Task: estimate the r2SCAN result for CaMnGa4 [Pmma].
Answer: second-order elastic constant C<sub>11</sub> 111 GPa, second-order elastic constant C<sub>12</sub> 47.4 GPa, second-order elastic constant C<sub>13</sub> 37.2 GPa, second-order elastic constant C<sub>22</sub> 91.6 GPa, second-order elastic constant C<sub>23</sub> 23.0 GPa and second-order elastic constant C<sub>33</sub> 104 GPa

Task: estimate the r2SCAN result for hexagonal Zn<sub>6</sub>ZrY<sub>2</sub> [P6/mmm].
Answer: second-order elastic constant C<sub>11</sub> 181 GPa, second-order elastic constant C<sub>12</sub> 43.6 GPa, second-order elastic constant C<sub>13</sub> 55.4 GPa, second-order elastic constant C<sub>33</sub> 112 GPa and second-order elastic constant C<sub>44</sub> 55.6 GPa

Task: estimate the r²SCAN+U+rVV10 result for monoclinic Mo<sub>2</sub>KO<sub>2</sub>Cl<sub>7</sub> [C2/c].
Answer: second-order elastic constant C<sub>46</sub> -1.0 GPa

Task: estimate the r2SCAN result for orthorhombic Gd<sub>2</sub>CN<sub>3</sub>Br [Cmmm].
Answer: second-order elastic constant C<sub>44</sub> 20.4 GPa, second-order elastic constant C<sub>55</sub> 23.8 GPa and second-order elastic constant C<sub>66</sub> 48.5 GPa

Task: estimate the r²SCAN+U result for monoclinic MoSn<sub>3</sub>F<sub>9</sub> [Cc].
Answer: second-order elastic constant C<sub>46</sub> 0.6 GPa

Q: What does r2SCAN give for monoclinic SnAu [P2<sub>1</sub>/m]?
A: The second-order elastic constant C<sub>44</sub> is 16.0 GPa, the second-order elastic constant C<sub>55</sub> is 18.7 GPa, the second-order elastic constant C<sub>66</sub> is 32.7 GPa, the second-order elastic constant C<sub>15</sub> is -6.8 GPa, the second-order elastic constant C<sub>25</sub> is -4.5 GPa and the second-order elastic constant C<sub>35</sub> is -8.0 GPa.

Task: estimate the r2SCAN result for monoclinic lithium zinc silicate [P2<sub>1</sub>/c].
Answer: second-order elastic constant C<sub>11</sub> 150 GPa, second-order elastic constant C<sub>12</sub> 58.9 GPa, second-order elastic constant C<sub>13</sub> 62.1 GPa, second-order elastic constant C<sub>22</sub> 179 GPa, second-order elastic constant C<sub>23</sub> 87.6 GPa and second-order elastic constant C<sub>33</sub> 150 GPa

Q: What does r2SCAN give for CaMg2Au4Al [R-3m]?
A: The second-order elastic constant C<sub>11</sub> is 145 GPa, the second-order elastic constant C<sub>12</sub> is 60.7 GPa, the second-order elastic constant C<sub>13</sub> is 54.8 GPa, the second-order elastic constant C<sub>33</sub> is 60.0 GPa, the second-order elastic constant C<sub>44</sub> is 25.8 GPa and the second-order elastic constant C<sub>14</sub> is -11.3 GPa.

Q: What does r²SCAN+rVV10 give for C8H9NO5S [P-1]?
A: The second-order elastic constant C<sub>24</sub> is -4.9 GPa, the second-order elastic constant C<sub>25</sub> is 1.2 GPa, the second-order elastic constant C<sub>26</sub> is -2.4 GPa, the second-order elastic constant C<sub>34</sub> is -1.5 GPa, the second-order elastic constant C<sub>35</sub> is -5.7 GPa and the second-order elastic constant C<sub>36</sub> is 0.4 GPa.

Q: What does r2SCAN give for tetragonal BiAgPd<sub>6</sub> [P4/mmm]?
A: The second-order elastic constant C<sub>11</sub> is 228 GPa, the second-order elastic constant C<sub>12</sub> is 91.5 GPa, the second-order elastic constant C<sub>13</sub> is 137 GPa, the second-order elastic constant C<sub>33</sub> is 178 GPa, the second-order elastic constant C<sub>44</sub> is 53.9 GPa and the second-order elastic constant C<sub>66</sub> is 9.6 GPa.

Q: What does r2SCAN give for CaMgPd4Sn2 [R-3m]?
A: The second-order elastic constant C<sub>11</sub> is 181 GPa, the second-order elastic constant C<sub>12</sub> is 90.2 GPa, the second-order elastic constant C<sub>13</sub> is 56.2 GPa, the second-order elastic constant C<sub>33</sub> is 61.3 GPa, the second-order elastic constant C<sub>44</sub> is 34.8 GPa and the second-order elastic constant C<sub>14</sub> is -15.3 GPa.

Q: What does r²SCAN+U give for hexagonal MnP<sub>2</sub>O<sub>7</sub> [P6<sub>3</sub>/m]?
A: The second-order elastic constant C<sub>11</sub> is 140 GPa, the second-order elastic constant C<sub>12</sub> is 4.8 GPa, the second-order elastic constant C<sub>13</sub> is 56.1 GPa, the second-order elastic constant C<sub>33</sub> is 295 GPa and the second-order elastic constant C<sub>44</sub> is 45.1 GPa.